Computed values

* B ingress at the Si-terminated (10-12) face of NbSi2, 1.0 B atoms/nm², from the lowest-energy site within 2.15 Å below the surface to the lowest-energy site at a depth of 2.15–4.3 Å: rev-vdW-DF2 (remark: not checked against measurements; a lower minimum on the outer side makes the barrier from there higher; the saddle leads to a state with a displaced host atom; not the effective barrier, as the route passes a lower minimum that would trap the atom) saddle-point energy relative to the initial site, ZPE not included 1.60 eV
* F migration toward the surface in the N-terminated ε-phase TaN(10-11) slab, initial state: most stable subsurface site down to 2.15 Å, final state: most stable surface site, 1.2 F atoms nm⁻²: BEEF-vdW on rescaled rev-vdW-DF2 geometries (remark: not checked against measurements; metastable, as a structure with a displaced host atom lies lower; the saddle leads to a state with a displaced host atom; not the effective barrier, as the route passes a lower minimum that would trap the atom) saddle-point energy relative to the initial site, ZPE not included 0.66 eV
* outward hopping of Cl atoms at the NiAl(110) surface with Al/Ni termination, 1.4 Cl per nm², outward diffusion, most stable site at 2.15–4.3 Å depth to most stable site on the surface: BEEF-vdW on rescaled rev-vdW-DF2 geometries (remark: not checked against measurements; the saddle leads to a state with a displaced host atom; not the effective barrier, as the route passes a lower minimum that would trap the atom) saddle-point energy relative to the initial site, ZPE not included 0.04 eV
* inward diffusion of P at the C49-TiSi2(021) surface terminated by Si, axes a < c < b, 1.2 P atoms/nm², from its most stable site up to 2.37 Å deep to that 2.37 to 4.73 Å deep: rev-vdW-DF2 (remark: not checked against measurements; the real surface would probably be partly covered by its own adatoms; a host atom moved far off its site; metastable, as a structure with a displaced host atom lies over 1 eV lower; the saddle leads to a state with a displaced host atom; not the effective barrier, as the route passes a lower minimum that would trap the atom) saddle-point energy relative to the initial site, ZPE not included 1.95 eV
* outward migration of fluorine at Cu(111), most weakly bound atom of a 5.9 atoms/nm² F adlayer (3 per cell), the rest remaining adsorbed, from its most stable site at a depth of 2.15–4.3 Å to its most stable subsurface site within 2.15 Å of the surface: r²SCAN+rVV10 on rescaled rev-vdW-DF2 geometries (remark: not checked against measurements; a host atom moved far off its site; metastable, as a structure with a displaced host atom lies lower; a lower minimum on the inner side makes the barrier from there higher; the saddle leads to a state with a displaced host atom; not the effective barrier, as the route passes a lower minimum that would trap the atom) saddle-point energy relative to the initial site, ZPE not included 0.00 eV
* O diffusion into the Al/Ir-terminated IrAl(110) surface, initial state: most stable subsurface site down to 2.15 Å, final state: most stable site 2.15–4.3 Å deep, moving atom: the most weakly adsorbed of 5 O per cell (9.8 nm⁻²), others remain adsorbed: rev-vdW-DF2 (remark: not checked against measurements; the saddle leads to a state with a displaced host atom; not the effective barrier, as the route passes a lower minimum that would trap the atom) saddle-point energy relative to the initial site, ZPE not included 2.43 eV
* outward O diffusion at the (111) facet of ferromagnetic Ni, most weakly bound atom of a 4.2 atoms/nm² O adlayer (2 per cell), the rest remaining adsorbed, from its most stable site at a depth of 2.15–4.3 Å to its most stable subsurface site within 2.15 Å of the surface: RPBE on rescaled rev-vdW-DF2 geometries (remark: not checked against measurements; not the effective barrier, as the route passes a lower minimum that would trap the atom) saddle-point energy relative to the initial site, ZPE not included 0.92 eV
* O ingress at the Al-terminated (110) face of Al3Ta, 1.4 O atoms/nm², from the lowest-energy site within 2.15 Å below the surface to the lowest-energy site at a depth of 2.15–5 Å: r²SCAN+rVV10 on rescaled rev-vdW-DF2 geometries (remark: not checked against measurements; not the effective barrier, as the route passes a lower minimum that would trap the atom) saddle-point energy relative to the initial site, ZPE not included 0.73 eV
* outward F diffusion at the Ru/Si-terminated (110) facet of CsCl-type RuSi, fluorine overlayer of 9.6 atoms/nm² (7 per cell), most loosely bound atom migrating from its most stable interstitial site in the top 2.15 Å to its most stable adsorption site, others left adsorbed: r²SCAN+rVV10 on rescaled rev-vdW-DF2 geometries (remark: not checked against measurements; a host atom moved far off its site; metastable, as a structure with a displaced host atom lies over 1 eV lower; the saddle leads to a state with a displaced host atom; not the effective barrier, as the route passes a lower minimum that would trap the atom) saddle-point energy relative to the initial site, ZPE not included 0.22 eV
* outward N diffusion at stepped Rh(211), most weakly bound atom of a 5.6 atoms/nm² N adlayer (4 per cell), the rest remaining adsorbed, from its most stable site at a depth of 2.15–4.3 Å to its most stable subsurface site within 2.15 Å of the surface: rev-vdW-DF2 (remark: not checked against measurements; not the effective barrier, as the route passes a lower minimum that would trap the atom) saddle-point energy relative to the initial site, ZPE not included 1.14 eV
* outward diffusion of P at the Si/Ti-terminated TiSi(210) surface, axes b < c < a, 1.0 P atoms/nm², from its most stable site up to 2.15 Å deep to that on the surface: RPBE on rescaled rev-vdW-DF2 geometries (remark: not checked against measurements; metastable, as a structure with a displaced host atom lies over 1 eV lower; a lower route may have been missed; the saddle leads to a state with a displaced host atom; not the effective barrier, as the route passes a lower minimum that would trap the atom) saddle-point energy relative to the initial site, ZPE not included 0.16 eV
* inward diffusion of S at the Ir(111) surface, 1.7 S atoms/nm², from its most stable site up to 2.15 Å deep to that 2.15 to 4.3 Å deep: r²SCAN+rVV10 on rescaled rev-vdW-DF2 geometries (remark: not checked against measurements; metastable, as a structure with a displaced host atom lies lower; the saddle leads to a state with a displaced host atom; not the effective barrier, as the route passes a lower minimum that would trap the atom) saddle-point energy relative to the initial site, ZPE not included 2.69 eV
* outward hopping of F atoms at the CoSi2(110) surface with Co/Si termination, 1.2 F/nm², most stable site at 2.15–4.3 Å depth → most stable site at depth ≤ 2.15 Å: RPBE on rescaled rev-vdW-DF2 geometries (remark: not checked against measurements; not the effective barrier, as the route passes a lower minimum that would trap the atom) saddle-point energy relative to the initial site, ZPE not included 0.65 eV
* outward diffusion of oxygen at the Si-terminated hexagonal MoSi2(10-11) surface, oxygen overlayer of 5.6 atoms/nm² (4 per cell), most loosely bound atom migrating from its most stable interstitial site in the top 2.15 Å to its most stable adsorption site, others left adsorbed: BEEF-vdW on rescaled rev-vdW-DF2 geometries (remark: not checked against measurements; the saddle leads to a state with a displaced host atom; not the effective barrier, as the route passes a lower minimum that would trap the atom) saddle-point energy relative to the initial site, ZPE not included 0.08 eV
* outward migration of oxygen at W(110), oxygen overlayer of 5.3 atoms/nm² (3 per cell), most loosely bound atom migrating from its most stable interstitial site in the top 2.15 Å to its most stable adsorption site, others left adsorbed: RPBE on rescaled rev-vdW-DF2 geometries (remark: not checked against measurements; metastable, as a structure with another adatom moved lies lower; the saddle leads to a state with another adatom moved; not the effective barrier, as the route passes a lower minimum that would trap the atom) saddle-point energy relative to the initial site, ZPE not included 0.02 eV
* O diffusing outward at the Al-terminated γ-phase TiAl(110) surface, indices of the four-atom cell, the most weakly bound atom of an adsorbed layer of 4.4 O atoms/nm² (3 per cell), with the others left on the surface, from its most stable site 2.15 to 5 Å deep to that up to 2.15 Å deep: BEEF-vdW on rescaled rev-vdW-DF2 geometries (remark: not checked against measurements; the shallow and deep sites lie at nearly one depth; not the effective barrier, as the route passes a lower minimum that would trap the atom) saddle-point energy relative to the initial site, ZPE not included 0.86 eV